{"formula": "ordered Hg0.25Mg0.75Te0.75Se0.25", "sg": "Pm, monoclinic", "xc": "TM", "V/N [Å^3/atom]": 31.7}